{"formula": "MgCrO4", "sg": "Cmcm", "case": "Al on Mg's site", "xc": "r2SCAN with HSE06 band edges", "remark": "further charges may be stable", "number of unpaired spins in charge state +1": 0.00, "number of unpaired spins in charge state 0": 1}
{"formula": "hexagonal Ti (titanium)", "sg": "P6/mmm, #191", "xc": "r²SCAN", "nearest-neighbour spacing d(Ti–Ti) [Å]": 2.66}
{"formula": "InP (indium(III) phosphide)", "case": "Si-for-In substitution", "xc": "HSE06", "remark": "shallow levels aren't counted", "sole stable charge state q [e]": 1}
{"formula": "monoclinic FeSb2Se4", "sg": "C2/m, #12", "xc": "r2SCAN+rVV10", "monolayer electron affinity [eV]": 3.85, "layer thickness between outermost atomic planes [Å]": 4.87, "basal spacing of the crystal [Å]": 6.92, "closest interlayer contact distance [Å]": 3.21}
{"formula": "Ba2YGaTe5", "sg": "Cmc21", "case": "(100) surface, ending in Ba2YGaTe5 over Ba2YGaTe5", "xc": "r2SCAN+rVV10", "γ_surf [J/m2]": 0.71}
{"formula": "monoclinic HgC4N3H5Cl2(0 1 1) surface", "sg": "P2_1/m, #11", "case": "terminated by Cl (out of HCl2), with Hg beneath and, on the other side, H-terminated, with NH2, HCl (out of HCl2) and C3N beneath", "xc": "r2SCAN+rVV10", "mean specific surface energy [J/m2]": 0.18, "directionally averaged mean tensile surface stress f [N/m]": 0.0}
{"formula": "hexagonal Al5Ba3(10-11) surface", "sg": "P6_3/mmc, #194", "case": "Al-terminated, with Ba beneath and, on the other side, Ba-terminated, with Al beneath", "xc": "r²SCAN", "mean specific surface energy [J/m2]": 0.63, "directionally averaged mean tensile surface stress f [N/m]": 0.1}
{"formula": "(TixMg1−x)2Rh (x = 0.238)", "sg": "I4/mmm, #139", "case": "random substitutional alloy", "xc": "r²SCAN", "enthalpy of formation [eV/atom]": -0.45}
{"formula": "Ca11InSb9", "sg": "Iba2", "case": "(100) surface, ending in 2 Ca over Sb", "xc": "r2SCAN+rVV10", "empty surface state depth below E_C [eV]": 0.30, "direction-averaged surface stress (tensile positive) [N/m]": -0.2}
{"formula": "tetragonal RhLaC2(0 0 1) surface", "sg": "P4_1, #76", "case": "terminated by a half-occupied layer of La, with Rh beneath", "xc": "r²SCAN", "work function [eV]": 2.26}
{"formula": "orthorhombic CdGeAsP(0 1 1) surface", "sg": "I2_12_12_1, #24", "case": "terminated by a half-occupied layer of As, with Cd beneath", "xc": "r²SCAN", "mean specific surface energy [J/m2]": 0.70, "empty surface state depth below E_C [eV]": 0.30, "directionally averaged mean tensile surface stress f [N/m]": 2.1}
{"formula": "monoclinic HfZrO4 (HZO)", "sg": "P2_1, #4", "xc": "r²SCAN", "formation energy relative to the convex hull [meV atom⁻¹]": 19, "cohesive energy [eV/atom]": 7.66, "density ρ [g cm⁻³]": 8.20, "ΔE_f with SOC [eV/atom]": -3.750}
{"formula": "rhombohedral BaCo2P2O8(01-15) surface", "sg": "R-3, #148", "case": "O-terminated, with O beneath, from the bulk band edges", "xc": "r2SCAN+U", "E_vac − E_CBM [eV]": 4.07}
{"formula": "MgZn3Se4", "sg": "I-42m", "case": "(102) surface, ending in MgZn3Se4 over MgZn3Se4, from the bulk band edges", "xc": "r²SCAN", "VBM depth below vacuum [eV]": 6.12}
{"formula": "GeNTe", "sg": "C2/m", "case": "(023) surface, ending in N over N, N, half a plane of Te and N, from the bulk band edges", "xc": "HSE06", "E_vac − E_CBM [eV]": 3.59}
{"formula": "monoclinic HfO2", "sg": "P21/c", "case": "Al on Hf's site next to S on O's site", "xc": "HSE06", "remark": "a level of Al_Hf–S_O may be missing; shallow levels aren't counted", "minimum stable charge [e]": -1}
{"formula": "B8 magnesium telluride", "case": "Co-for-Mg substitution, at the chemical potential limit most favorable to the defect", "xc": "r2SCAN+rVV10 with HSE06 band edges", "energy of defect formation with the Fermi level at the gap centre [eV]": 0.92}
{"formula": "monoclinic AlZn3Ni2La2(0 1 0) surface", "sg": "Cm, #8", "case": "AlZn3Ni2La2-terminated, with AlZn3Ni2La2 beneath", "xc": "r²SCAN", "γ_surf [J/m2]": 1.36}
{"formula": "trigonal GaBiTeO6", "sg": "P312, #149", "case": "N-for-O substitution, at the chemical potential limit most favorable to the defect", "xc": "r2SCAN with HSE06 band edges", "remark": "further charges may be stable", "defect formation energy ΔH_D,q (q = 0, E_F = E_V) [eV]": 4.11, "defect formation energy ΔH_D,q (q = -1, E_F = E_V) [eV]": 5.25}
{"formula": "titanite-type CaGe2O5(1 0 0) surface", "sg": "C2/c, #15", "case": "O-terminated, with O and CaGe2O beneath", "xc": "r²SCAN", "displacement of surface oxygen atoms away from the middle of the slab [Å]": -0.17}
{"formula": "La4Os6O19", "sg": "I23", "case": "(110) surface, ending in O over LaO3", "xc": "r²SCAN", "work function [eV]": 4.60}
{"formula": "orthorhombic CuMgP", "sg": "Pnma, #62", "xc": "r²SCAN", "minimum Cu–P interatomic distance [Å]": 2.40, "minimum Mg–P interatomic distance [Å]": 2.58}
{"formula": "zinc-blende GaAs", "sg": "F-43m", "case": "Ga on As's site next to N on As's site", "xc": "HSE06", "remark": "shallow levels aren't counted", "highest stable q [e]": 1, "minimum stable charge [e]": -2}
{"formula": "MnP-type ruthenium monophosphide(1 0 1) surface", "case": "P-terminated, with P and Ru beneath", "xc": "r²SCAN", "displacement of surface phosphorus atoms away from the middle of the slab [Å]": -0.13}